When the V impurity at the Mo(110)/bcc-Ta(110) coincidence-site-lattice interface (1 solute per 0.63 nm², 9:8 surface unit cell match, twist angle 19.5°, Ta strain 1.1% and 1.1%) is calculated with RPBE (remark: the same calculation in r2SCAN missed its lab check; an idealized interface, with no sites tried inside the Ta; an atom of the conductor has entered the other material), the Rice-Wang change in cleavage work per impurity atom (negative when embrittling), impurity left on the Ta side of the cleaved interface is 1.19 eV.

When W segregated to the coincidence interface between Cu(111) and Ti(0001) (1 solute per 0.66 nm², 4:3 surface unit cell match, twist angle 30°, Ti strain -0.6% and -0.6%) is calculated with PBEsol (remark: the same calculation in r2SCAN missed its lab check; an idealized interface, with no sites tried inside the Ti; the conductor would break within itself first), the Rice-Wang change in cleavage work per impurity atom (negative when embrittling), impurity left on the Cu side of the cleaved interface is 0.84 eV.

When platinum at the Σ5 (210)[001] symmetric tilt grain boundary in bcc molybdenum (1 solute atom per 0.89 nm²) is calculated with PBEsol (remark: only its sign in r2SCAN was checked against measurements; the fracture surfaces are metastable), the free-surface minus interface segregation energy per solute atom (Rice-Wang, negative = embrittling), with the most stable site on either fracture surface is -0.65 eV.

When the fcc Cu Σ13 (431)[-111] symmetric tilt grain boundary containing Pd (1 solute atom per 0.98 nm²) is calculated with PBEsol (remark: only its sign in r2SCAN was checked against measurements), the Rice-Wang strengthening energy per solute atom (positive = strengthening, negative = embrittling), solute left at its as-cleaved site is 0.26 eV.

We ran PBEsol on Mn at the Ir(111)/TaN(0001) coincidence interface with N-terminated WC-type TaN (solute coverage 1 atom per 1.02 nm², 16:13 coincidence cell, 13.9° rotation, TaN strained 2.7% and 2.7%) (remark: the same calculation in r2SCAN missed its lab check; an idealized interface, with no sites tried inside the TaN; the fracture surfaces are metastable) and found that its Rice-Wang change in cleavage work per impurity atom (negative when embrittling), impurity left on the Ir side of the cleaved interface is -0.61 eV.

When Sn at the Ir(111)/TiN(111) coincidence interface with N-terminated TiN (solute coverage 1 atom per 1.02 nm², 16:13 coincidence cell, 13.9° rotation, TiN strained 0.8% and 0.8%) is calculated with RPBE (remark: the same calculation in r2SCAN missed its lab check; an idealized interface, with no sites tried inside the TiN), the change in ideal work of separation per segregant atom, Rice-Wang thermodynamic model, segregant on the TiN fracture surface (negative if embrittling) is -0.63 eV.

We ran PBEsol on substitutional Mn on the Co site at the coincidence-site interface of Si-terminated CoSi<sub>2</sub>(111) and elemental Ru(0001) (1 solute per 0.86 nm², 7:13 surface unit cell match, twist angle 5.2°, Ru strain 2% and 2%) (remark: the same calculation in r2SCAN missed its lab check; an idealized interface, with no sites tried inside the Ru; the conductor would break within itself first) and found that its Rice-Wang change in cleavage work per impurity atom (negative when embrittling), impurity left on the Ru side of the cleaved interface is 1.87 eV.

We ran r2SCAN on Ag at the Σ3 (112)[1-10] symmetric tilt grain boundary of bcc W (1 solute atom per 0.74 nm²) (remark: only its sign was checked against measurements) and found that its free-surface minus interface segregation energy per solute atom (Rice-Wang, negative = embrittling), with the most stable site on either fracture surface is -2.36 eV and its areal change in separation energy caused by the solute, for the most favorable site on either fracture surface is -0.51 J m⁻².

When Sb on the Si site at the tetragonal MoSi<sub>2</sub>(110)/N-terminated wurtzite AlN(000-1) coincidence interface (solute coverage 1 atom per 0.71 nm², 4:9 coincidence cell, 0.1° rotation, AlN strained -2.8% and -3.1%) is calculated with r2SCAN (remark: this method missed its lab check; an idealized interface, with no sites tried inside the AlN; may depend strongly on the coverage; the conductor would break within itself first; the fracture surfaces are metastable), the change in ideal work of separation per segregant atom, Rice-Wang thermodynamic model, segregant on the MoSi<sub>2</sub> fracture surface (negative if embrittling) is -2.04 eV and the change in work of separation per unit area, solute on the MoSi<sub>2</sub> fracture surface is -0.46 J m⁻².

We ran PBEsol on Sn at the Rh(111)/TiN(111) coincidence interface with Ti-terminated TiN (solute coverage 1 atom per 1.00 nm², 16:13 coincidence cell, 13.9° rotation, TiN strained -0.4% and -0.4%) (remark: the same calculation in r2SCAN missed its lab check; an idealized interface, with no sites tried inside the TiN; the conductor would break within itself first) and found that its Rice-Wang change in cleavage work per impurity atom (negative when embrittling), impurity left on the Rh side of the cleaved interface is -1.33 eV.

When Ru at the coincidence interface of Rh(111) with Ti(0001) (one solute atom per 1.00 nm², matched at 16:13 surface cells, rotated by 13.9°, Ti strained by 1.6% and 1.6%) is calculated with PBEsol (remark: the same calculation in r2SCAN missed its lab check; an idealized interface, with no sites tried inside the Ti; a lower structure may exist; the conductor would break within itself first), the Rice-Wang change in cleavage work per impurity atom (negative when embrittling), impurity left on the Ti side of the cleaved interface is -0.36 eV.

We ran RPBE on Al substituting for Co at the coincidence interface of Si-terminated CoSi2(111) with bcc Ta(110) (1 solute per 1.22 nm², 5:8 surface unit cell match, twist angle 24.7°, Ta strain 0.5% and -1.5%) (remark: the same calculation in r2SCAN missed its lab check; an idealized interface, with no sites tried inside the Ta; the conductor would break within itself first) and found that its change in ideal work of separation per segregant atom, Rice-Wang thermodynamic model, segregant on the CoSi<sub>2</sub> fracture surface (negative if embrittling) is -0.83 eV.

We ran PBEsol on Ni at the coincidence boundary between Cu (111) and hexagonal wurtzite AlN (000-1) terminated by N (solute coverage 1 atom per 0.72 nm², 13:9 coincidence cell, 13.9° rotation, AlN strained -2.2% and -2.2%) (remark: the same calculation in r2SCAN missed its lab check; an idealized interface, with no sites tried inside the AlN; the cell's two interfaces act on each other across the thin layer; the conductor would break within itself first; the fracture surfaces are metastable; includes a transfer of charge that parted faces wouldn't have) and found that its change in ideal work of separation per segregant atom, Rice-Wang thermodynamic model, segregant on the AlN fracture surface (negative if embrittling) is -1.05 eV.

We ran r2SCAN on V at the Cu(111)/TaN(0001) coincidence interface with N-terminated WC-type TaN (solute coverage 1 atom per 0.66 nm², 4:3 coincidence cell, 30° rotation, TaN strained -0.6% and -0.6%) (remark: this method missed its lab check; an idealized interface, with no sites tried inside the TaN; the two sides sheared, so it depends on the coverage; the fracture surfaces are metastable) and found that its Rice-Wang change in cleavage work per impurity atom (negative when embrittling), impurity left on the Cu side of the cleaved interface is 2.68 eV and its work of separation with solute minus that without, per area (solute on the Cu side of the fracture) is 0.65 J m⁻².

We ran RPBE on interstitial B at the coincidence interface of B20 CoSi(001) with Ru(0001) (one solute atom per 0.96 nm², matched at 5:15 surface cells, rotated by 11.6°, Ru strained by 2.5% and -1.4%) (remark: the same calculation in r2SCAN missed its lab check; an idealized interface, with no sites tried inside the Ru; the interface was relaxed in a higher electronic state; the host has moments that may be an artifact; the conductor would break within itself first) and found that its change in ideal work of separation per segregant atom, Rice-Wang thermodynamic model, segregant on the CoSi fracture surface (negative if embrittling) is 0.81 eV.

We ran RPBE on S substituting for Si at the coincidence interface of Si-terminated NiSi2(111) with Ta-terminated WC-type TaN(0001) (one solute atom per 0.88 nm², matched at 7:12 surface cells, rotated by 10.9°, TaN strained by -1% and -1%) (remark: the same calculation in r2SCAN missed its lab check; an idealized interface, with no sites tried inside the TaN; the conductor would break within itself first) and found that its change in ideal work of separation per segregant atom, Rice-Wang thermodynamic model, segregant on the TaN fracture surface (negative if embrittling) is -3.19 eV.

When Ti substituting for Si at the Σ5 (210)[001] symmetric tilt grain boundary in fluorite NiSi<sub>2</sub> (1 solute atom per 1.30 nm²) is calculated with PBEsol (remark: not checked against measurements; the fracture surfaces are metastable; the cut leaves faces that lie above the crystal's plain ones), the Rice-Wang strengthening energy per solute atom (positive = strengthening, negative = embrittling), solute left at its as-cleaved site is 1.25 eV.

When Al on the Ni site at the (101) twin boundary in MnP-type NiSi (1 solute atom per 1.01 nm²) is calculated with PBEsol (remark: not checked against measurements; the fracture surfaces are metastable; may depend strongly on the coverage), the Rice-Wang strengthening energy per solute atom (positive = strengthening, negative = embrittling), solute left at its as-cleaved site is -0.38 eV.

When W at the coherent interface of Rh(111) with Ru(0001) (one solute atom per 0.75 nm², matched at 1:1 surface cells, rotated by 0°, Ru strained by -0.6% and -0.6%) is calculated with r2SCAN (remark: this method missed its lab check; an idealized interface, with no sites tried inside the Ru; the host has moments that may be an artifact; the conductor would break within itself first), the Rice-Wang change in cleavage work per impurity atom (negative when embrittling), impurity left on the Ru side of the cleaved interface is 2.59 eV and the work of separation with solute minus that without, per area (solute on the Ru side of the fracture) is 0.55 J m⁻².

When Mo on the Co site at the CSL interface between Si-terminated CoSi<sub>2</sub>(111) and β-Si<sub>3</sub>N<sub>4</sub>(0001) (solute coverage 1 atom per 0.49 nm², 4:1 coincidence cell, 0° rotation, Si<sub>3</sub>N<sub>4</sub> strained -1.2% and -1.2%) is calculated with RPBE (remark: the same calculation in r2SCAN missed its lab check; an idealized interface, with no sites tried inside the Si3N4; depends on the coverage, as the cell is narrow; the fracture surfaces are metastable), the change in ideal work of separation per segregant atom, Rice-Wang thermodynamic model, segregant on the CoSi<sub>2</sub> fracture surface (negative if embrittling) is 0.40 eV.

When interstitial F at the B20 CoSi(001)/Ti(0001) coincidence interface (1 solute per 1.15 nm², 6:15 surface unit cell match, twist angle 0°, Ti strain 3.4% and -0.5%) is calculated with r2SCAN (remark: this method missed its lab check; an idealized interface, with no sites tried inside the Ti; the partner has distorted; r2SCAN probably overstates its magnetism; a lower, rearranged form isn't counted; may not be fully relaxed; the host has moments that may be an artifact; the interface was relaxed in a higher electronic state; the conductor would break within itself first), the Rice-Wang change in cleavage work per impurity atom (negative when embrittling), impurity left on the Ti side of the cleaved interface is -1.96 eV and the work of separation with solute minus that without, per area (solute on the Ti side of the fracture) is -0.27 J m⁻².

When P substituting for Al at the coincidence interface of Al-terminated θ-CuAl2(001) with Ti(0001) (1 solute per 1.08 nm², 3:15 surface unit cell match, twist angle 15°, Ti strain 0.1% and -3.6%) is calculated with PBEsol (remark: the same calculation in r2SCAN missed its lab check; an idealized interface, with no sites tried inside the Ti; the partner has distorted; may depend strongly on the coverage; the interface was relaxed in a higher electronic state; the conductor would break within itself first; the fracture surfaces are metastable), the change in ideal work of separation per segregant atom, Rice-Wang thermodynamic model, segregant on the CuAl<sub>2</sub> fracture surface (negative if embrittling) is 0.76 eV.

We ran PBEsol on O interstitial at the coincidence-site interface between θ-CuAl<sub>2</sub>(001) (Al-terminated) and WC-type TaN(0001) (N-terminated) (solute coverage 1 atom per 1.08 nm², 3:15 coincidence cell, 15° rotation, TaN strained 0.1% and -3.7%) (remark: the same calculation in r2SCAN missed its lab check; an idealized interface, with no sites tried inside the TaN; the fracture surfaces are metastable; the conductor would break within itself first) and found that its change in ideal work of separation per segregant atom, Rice-Wang thermodynamic model, segregant on the TaN fracture surface (negative if embrittling) is 1.43 eV.

When W occupying Mo sites at the (211) twin boundary of C11b MoSi<sub>2</sub> (1 solute atom per 0.85 nm²) is calculated with RPBE (remark: not checked against measurements), the free-surface minus interface segregation energy per solute atom (Rice-Wang, negative = embrittling), with the most stable site on either fracture surface is 0.00 eV.